Calculated properties

[harmonic transition-state theory on RPBE//rev-vdW-DF2] reaction SiH3CH3* → CH3* + SiH3* on Si-terminated C54-TiSi2(111) precovered with 1.7 C6H6 per nm², A = 1.82 nm²: log10 of the backward rate constant in s⁻¹ (300 °C, per site at unit coverages) = 6.5, log10 of the reaction probability per collision from the gas (300 °C, if the layer doesn't block it) = -13.4
[a mean-field microkinetic model on rev-vdW-DF2 (worse than guessing on published processes)] thermal ALD of Ru on Ru(0001) from Ru(acac)3, then HCOOH, doses: 10 Pa for 2 s then 100 Pa for 10 s, with 5 s purges, acac: acetylacetonate (remark: this model missed its lab check; the model has no sink for the precursor's carbon, so any that stays limits growth; no growth of Ru, with solid C favoured; that may be false, as this functional puts deposition too far uphill): net Ru growth per cycle (200 °C) = 0.0076 atoms/nm²
[B3LYP-D4/C-PCM] aqueous peroxyacetic-acid/HF oxidation of the Si-Ge bond in Si(GeH3)3-GeH3 (a SiGe cluster model), 3 extra explicit H2O, preassociated etchant at 1 mol/L, concerted oxidation (remark: this method missed its lab check; ωB97M-V's barriers for Ge and SiGe are far above those from measured etch rates): Gibbs energy rise at 25 °C (between the two points that set ωB97M-V's barrier) = 120.7 kJ/mol
[r2SCAN+rVV10] T-phase (P42/nmc) Hf0.5Zr0.5O2 (101) film with 5 layers of metal ions and vacuum on both sides, hkl relative to a 3.6 Å × 3.6 Å × 5.2 Å cell, alternating Hf and Zr cation planes, each surface covered with 3 NH3 per 45 Å² cell (remark: not checked against measurements; it may have no barrier to the lower form; sensitive to the arrangement of H; only metastable): magnitude of the difference between its faces' vacuum levels = 0.08 eV
[DFT (PBEsol)] β-Si3N4(0001) with 6.0 NH2 and 6.0 NH per nm², band of the N-H stretch of weakly hydrogen-bonded NH bonded to Ru and Si (one mode per cell) at the reacting site after the step N-H* + RuCp2 → N-Ru(C5H5)* + CpH, 1.5 nm² cell (remark: the product may have lower forms): mean length of the stretching bonds = 1.023 Å
[r2SCAN+rVV10] tetragonal P4mm BaTiO3 (001) grown on a SrO-terminated SrRuO3(001) bottom electrode and capped with an Ir(001) top electrode, in short circuit, 17 cation layers ending in TiO2, cubic perovskite SrRuO3 and fcc Ir coherently strained to the film, ideal abrupt interfaces, single-domain, P ↓, layers numbered downward from the top (remark: not checked against measurements): density of states at the Fermi level in cation plane 7 = 4.5e-05 per eV per cation, density of states at the Fermi level in cation plane 8 = 5.4e-07 per eV per cation, density of states at the Fermi level in cation plane 9 = 6.2e-06 per eV per cation, density of states at the Fermi level in cation plane 10 = 1.4e-07 per eV per cation, density of states at the Fermi level in cation plane 11 = 1.9e-05 per eV per cation, density of states at the Fermi level in cation plane 12 = 1.2e-06 per eV per cation
[RPBE on rescaled r2SCAN geometries] Si2 W1 in I4/mmm, self-supporting film (orientation (001), thickness 3.12 nm), 24 atomic layers thick, terminated on each side by Si 1.29 Å above the next W plane before relaxation, current in the [010] direction at 300 K (remark: not checked against measurements): ballistic conductance per width = 8.36 G₀/nm, ballistic conductance per cross-sectional area = 0.206 ×10¹⁵ S/m², ratio to the bulk's ballistic conductance per area = 1.57, ratio to the bulk's conductivity (at the same constant relaxation time) = 1.20
[rev-vdW-DF2] the reaction Rh(acac)(cod)* → Rh(acac)* + cod* on Rh(211) precovered with 4.5 Si per nm², 1.78 nm² cell, acac: acetylacetonate, cod: 1,5-cyclooctadiene (remark: this method missed its lab check on clean surfaces' barriers; the clean surface was searched harder than the layer; DFT didn't follow the whole path; it binds differently on the clean surface): energy of the transition state less that on the clean surface, both relative to the gas = 0.75 eV
[r2SCAN ΔSCF] a-InGaO (In:Ga = 3:1), Ga atom (with a share of the trapped electrons; neighbours O at 1.85, 1.88 and 1.95 Å; nearest metal In at 2.96 Å; 3.04 Å from the defect) at interstitial H (charge -1; as a hydroxyl; nearest metals Ga at 2.3 Å, In at 2.6 Å, In at 2.8 Å, Ga at 3.0 Å and In at 3.3 Å) (remark: not checked against measurements; a learned potential made the glass; the structure isn't a minimum in HSE06; it may ionize in a larger cell; metals trap two of the electrons, and in HSE06 such forms are almost never as stable as charge +1; includes a lasting rearrangement of the glass; without the cell's charged background, about 0.2 eV higher per unit of positive charge): core-level Ga 2p binding-energy shift (relative to its element's mean in the defect-free film) = -0.79 eV
[HSE06 hybrid DFT] beta-Ga2O3, defect pair of Zn replacing Ga and Zr replacing Ga, charge +1, spin 1/2, on the Ga site with 4 O at a mean 1.84 Å and the Ga site with 6 O at a mean 2.00 Å, about C1 symmetry, nucleus: Zr with 6 O at 1.97 to 2.21 Å, part of the defect, 4.67 Å from the atom with the most spin: quadrupole coupling eQVzz/h of ⁹¹Zr = -43.1 MHz, field-gradient asymmetry η = 0.71, net spin on the atom (in its Voronoi cell) = 0.000 electrons
[DFT (PBEsol)] diffusion of the Ta vacancy along the Σ7 (21-30) twin boundary in WC-type TaN (remark: not checked against measurements): segregation energy from the same defect in bulk TaN (negative if bound) = 0.15 eV
[BEEF-vdW + harmonic transition-state theory on rescaled rev-vdW-DF2 geometries and vibrations] inward transport of atomic nitrogen at the IrSi (011) facet terminated by silicon, b<a<c axes, the most weakly bound of 4 adsorbed N atoms per cell (5.1 atoms/nm²), the others staying on the surface, from the minimum-energy site at the surface to the minimum-energy site in the 0–2.15 Å depth range (remark: not checked against measurements; the layer reconstructs the surface, and other reconstructions may be lower; metastable, as a structure with two adatoms bonded lies lower; a whole plane shifted sideways, so it may depend on the slab's size; the saddle leads to a state with another adatom moved): log10 of the rate constant in s⁻¹ (200 °C) = -14.3, log10 of the rate constant in s⁻¹ (300 °C) = -9.5, log10 of the rate constant in s⁻¹ (400 °C) = -6.2